Calculated properties

ωB97X-D3(BJ) gives the reactant complex (RC) of the gas-phase OAT reaction IrCl3 + N2O → IrOCl3 + N2 (multiplicity = 3) a d(N–O) for the bond broken by the reaction of 1.20 Å, a MBO(N–O) for the bond broken during the reaction of 1.44, an Ir–O distance (bond formed in the reaction) of 2.26 Å and a MBO(Ir–O) for the bond formed during the reaction of 0.22.

ωB97X-D3(BJ) gives the transition state of the gas-phase oxygen transfer Rh(EtCp) + N2O → RhO(EtCp) + N2 (on the triplet potential energy surface) a bond-breaking N···O distance of 1.55 Å, a breaking-bond N-O MBO of 0.74, a r(Rh–O) for the bond being formed of 1.99 Å and a Mayer bond order between the bond-forming Rh and O atoms of 0.60.

ωB97X-D3(BJ) predicts that the product complex of the gas-phase oxygen transfer Mo(CH2CHCHCH2)2 + N2O → MoO(CH2CHCHCH2)2 + N2 (triplet) has a d(N–O) for the bond broken by the reaction of 3.32 Å, a MBO(N–O) for the bond broken during the reaction of 0.00, a Mo–O distance (bond formed in the reaction) of 1.70 Å and a MBO(Mo–O) for the bond formed during the reaction of 1.97.